First-principles data

Calculations on a 4-layer stack of BN in Ab Bc Ab Bc stacking (site order bottom to top, uppercase = anion, symmetric double-gate doping, T_el = 300 K, fixed ions) with rev-vdW-DF2 with spin-orbit coupling (remark: not checked against measurements) yield a carrier fraction in layer 1 (counted from the bottom) at 3×10¹³ cm⁻² hole doping of 0.46, a carrier fraction in layer 2 (counted from the bottom) at 3×10¹³ cm⁻² hole doping of 0.04, a carrier fraction in layer 3 (counted from the bottom) at 3×10¹³ cm⁻² hole doping of 0.20, a carrier fraction in layer 4 (counted from the bottom) at 3×10¹³ cm⁻² hole doping of 0.29, a carrier fraction in layer 1 (counted from the bottom) at 1×10¹³ cm⁻² hole doping of 0.49 and a carrier fraction in layer 2 (counted from the bottom) at 1×10¹³ cm⁻² hole doping of 0.06.
Calculations on a 4-layer stack of H-MoTe2 in AbA BcB AbA BcB stacking (site order bottom to top, uppercase = anion, symmetric double-gate doping, T_el = 300 K, fixed ions) with r2SCAN+rVV10 (remark: not checked against measurements) yield a carrier fraction in layer 1 (counted from the bottom) at 3×10¹³ cm⁻² hole doping of 0.27, a carrier fraction in layer 2 (counted from the bottom) at 3×10¹³ cm⁻² hole doping of 0.23, a carrier fraction in layer 3 (counted from the bottom) at 3×10¹³ cm⁻² hole doping of 0.13, a carrier fraction in layer 4 (counted from the bottom) at 3×10¹³ cm⁻² hole doping of 0.36, a carrier fraction in layer 1 (counted from the bottom) at 1×10¹³ cm⁻² hole doping of 0.16 and a carrier fraction in layer 2 (counted from the bottom) at 1×10¹³ cm⁻² hole doping of 0.35.
Calculations on AbBcA BaCcB-stacked bilayer In₂S₃ (α-In₂Se₃ structure) with the tetrahedral sides facing outward (site order bottom to top, uppercase = anion, symmetric double-gate doping, T_el = 300 K, fixed ions) with rev-vdW-DF2 with spin-orbit coupling (remark: not checked against measurements) yield a carrier fraction in layer 1 (counted from the bottom) at 3×10¹³ cm⁻² hole doping of 0.51, a carrier fraction in layer 2 (counted from the bottom) at 3×10¹³ cm⁻² hole doping of 0.49, a carrier fraction in layer 1 (counted from the bottom) at 1×10¹³ cm⁻² hole doping of 0.51, a carrier fraction in layer 2 (counted from the bottom) at 1×10¹³ cm⁻² hole doping of 0.49, a carrier fraction in layer 1 (counted from the bottom) at 0.3×10¹³ cm⁻² hole doping of 0.51 and a carrier fraction in layer 2 (counted from the bottom) at 0.3×10¹³ cm⁻² hole doping of 0.49.
With r2SCAN+rVV10, we obtain for WSe₂ (4 ML, layer sequence AbA BcB AbA BcB) (site order bottom to top, uppercase = anion, symmetric double-gate doping, T_el = 300 K, fixed ions) (remark: not checked against measurements) a carrier fraction in layer 1 (counted from the bottom) at 3×10¹³ cm⁻² hole doping of 0.19, a carrier fraction in layer 2 (counted from the bottom) at 3×10¹³ cm⁻² hole doping of 0.32, a carrier fraction in layer 3 (counted from the bottom) at 3×10¹³ cm⁻² hole doping of 0.28, a carrier fraction in layer 4 (counted from the bottom) at 3×10¹³ cm⁻² hole doping of 0.22, a carrier fraction in layer 1 (counted from the bottom) at 1×10¹³ cm⁻² hole doping of 0.12 and a carrier fraction in layer 2 (counted from the bottom) at 1×10¹³ cm⁻² hole doping of 0.40.